Q: What does DFT-r2SCAN give for Sc$_{6}$Rh$_{16}$Si$_{7}$ (space group Fm$\bar{3}$m)?
A: The calculated density is 8.25 g/cm^3, the signed distance to the hull of all other phases (positive above) is 28 meV atom⁻¹, the cohesive energy of the solid is 5.98 eV per atom and the Fermi-level density of states is 0.60 per eV per atom.

Q: What does r²SCAN+rVV10 give for MgBeTe$_{2}$ (space group I$\bar{4}$2d)?
A: The calculated density is 4.37 g/cm^3, the signed distance to the hull of all other phases (positive above) is 38 meV atom⁻¹ and the cohesive energy of the solid is 3.38 eV per atom.

Task: estimate the DFT-r2SCAN result for CuInMo$_{2}$O$_{8}$ (space group C2/m).
Answer: calculated density 4.34 g/cm^3, signed distance to the hull of all other phases (positive above) 38 meV atom⁻¹ and cohesive energy of the solid 5.17 eV per atom

Q: What does r²SCAN+rVV10 give for Cu$_{3}$SiTe$_{4}$ (space group I$\bar{4}$2m)?
A: The calculated density is 5.99 g/cm^3, the signed distance to the hull of all other phases (positive above) is -9 meV atom⁻¹, the cohesive energy of the solid is 3.52 eV per atom and the Fermi-level density of states is 0.48 per eV per atom.

Q: What does r²SCAN+rVV10 give for Sc4Ge7Cl (space group Cmcm)?
A: The calculated density is 5.45 g/cm^3, the signed distance to the hull of all other phases (positive above) is 36 meV atom⁻¹, the cohesive energy of the solid is 4.69 eV per atom and the Fermi-level density of states is 0.33 per eV per atom.

Task: estimate the DFT-r2SCAN result for La3YSi4O13 (space group P-1).
Answer: calculated density 4.84 g/cm^3, signed distance to the hull of all other phases (positive above) 42 meV atom⁻¹ and cohesive energy of the solid 6.80 eV per atom

Task: estimate the DFT-r2SCAN result for double perovskite Ba$_{2}$MgWO$_{6}$ (space group Fm$\bar{3}$m).
Answer: calculated density 7.21 g/cm^3, signed distance to the hull of all other phases (positive above) -54 meV atom⁻¹ and cohesive energy of the solid 6.08 eV per atom

Q: What does DFT-r2SCAN give for ordered Mg$_{0.5}$Cd$_{0.5}$As$_{2}$ (space group F222)?
A: The calculated density is 4.86 g/cm^3, the signed distance to the hull of all other phases (positive above) is 25 meV atom⁻¹ and the cohesive energy of the solid is 2.66 eV per atom.

Task: estimate the DFT-r2SCAN result for Ti4AlC3 (space group P63/mmc).
Answer: calculated density 4.38 g/cm^3, signed distance to the hull of all other phases (positive above) -2 meV atom⁻¹, cohesive energy of the solid 6.56 eV per atom and Fermi-level density of states 0.23 per eV per atom

Task: estimate the r²SCAN+U result for Li$_{6}$CoAs$_{8}$O$_{24}$ (space group C2).
Answer: calculated density 3.90 g/cm^3 and signed distance to the hull of all other phases (positive above) 40 meV atom⁻¹

Task: estimate the DFT-r2SCAN result for CuTaO3 (space group R-3).
Answer: calculated density 8.40 g/cm^3, signed distance to the hull of all other phases (positive above) 146 meV atom⁻¹ and cohesive energy of the solid 6.25 eV per atom

Task: estimate the DFT-r2SCAN result for Ti$_{4}$Pt$_{2}$C$_{3}$ (space group P4/mmm).
Answer: calculated density 9.40 g/cm^3, signed distance to the hull of all other phases (positive above) 66 meV atom⁻¹, cohesive energy of the solid 6.79 eV per atom and Fermi-level density of states 0.33 per eV per atom

Task: estimate the DFT-r2SCAN result for Ca$_{2}$Y$_{2}$HfCO$_{2}$N$_{2}$ (space group I4/mmm).
Answer: calculated density 6.08 g/cm^3, signed distance to the hull of all other phases (positive above) 67 meV atom⁻¹, cohesive energy of the solid 6.39 eV per atom and Fermi-level density of states 0.03 per eV per atom

Task: estimate the DFT-r2SCAN result for Li$_{2}$AlHO$_{2}$ (space group P$\bar{3}$m1).
Answer: calculated density 2.56 g/cm^3, signed distance to the hull of all other phases (positive above) 7 meV atom⁻¹ and cohesive energy of the solid 4.59 eV per atom

Q: What does DFT-r2SCAN give for Y5Pd3 (space group P63/mcm)?
A: The calculated density is 6.50 g/cm^3, the signed distance to the hull of all other phases (positive above) is 35 meV atom⁻¹, the cohesive energy of the solid is 4.78 eV per atom and the Fermi-level density of states is 0.84 per eV per atom.

Task: estimate the DFT-r2SCAN result for HfTaMo$_{2}$C$_{4}$ (space group Pnnm).
Answer: calculated density 11.38 g/cm^3, signed distance to the hull of all other phases (positive above) 76 meV atom⁻¹, cohesive energy of the solid 7.47 eV per atom and Fermi-level density of states 0.28 per eV per atom

Q: What does r²SCANh give for hexagonal HoGaO$_{3}$ (space group P6$_{3}$cm)?
A: The calculated density is 7.80 g/cm^3 and the signed distance to the hull of all other phases (positive above) is 32 meV atom⁻¹.

Task: estimate the DFT-r2SCAN result for Ni18SiSb17 (space group Cm).
Answer: calculated density 8.56 g/cm^3, signed distance to the hull of all other phases (positive above) 39 meV atom⁻¹, cohesive energy of the solid 3.89 eV per atom and Fermi-level density of states 0.48 per eV per atom

Q: What does r²SCAN+rVV10 give for La$_{5}$IrAs$_{4}$ (space group I4/m)?
A: The calculated density is 6.88 g/cm^3, the signed distance to the hull of all other phases (positive above) is 79 meV atom⁻¹ and the cohesive energy of the solid is 5.64 eV per atom.

Q: What does r²SCAN+rVV10 give for Te$_{17}$Se$_{12}$ (space group P1)?
A: The calculated density is 5.13 g/cm^3, the signed distance to the hull of all other phases (positive above) is 122 meV atom⁻¹ and the cohesive energy of the solid is 2.46 eV per atom.

Q: What does DFT-r2SCAN give for ScW$_{2}$Mo (space group P3m1)?
A: The calculated density is 11.84 g/cm^3, the signed distance to the hull of all other phases (positive above) is 139 meV atom⁻¹, the cohesive energy of the solid is 6.26 eV per atom and the Fermi-level density of states is 0.64 per eV per atom.

Task: estimate the DFT-r2SCAN result for AcFe9Si4 (space group R-3m).
Answer: calculated density 7.29 g/cm^3, signed distance to the hull of all other phases (positive above) 14 meV atom⁻¹, cohesive energy of the solid 4.85 eV per atom and Fermi-level density of states 0.75 per eV per atom

Task: estimate the DFT-r2SCAN result for MgTa$_{2}$O$_{4}$ (space group Pnnm).
Answer: calculated density 9.63 g/cm^3 and cohesive energy of the solid 6.86 eV per atom

Q: What does r²SCAN+rVV10 give for B$_{9}$C$_{2}$N$_{9}$ (space group Pm)?
A: The calculated density is 2.34 g/cm^3, the signed distance to the hull of all other phases (positive above) is 18 meV atom⁻¹ and the cohesive energy of the solid is 7.02 eV per atom.